Within DFT (r2SCAN), the (100) orthorhombic LaPtAl surface [Pnma] (La-terminated, with Al beneath) is found to have a direction-averaged surface stress (tensile positive) of 1.8 N/m.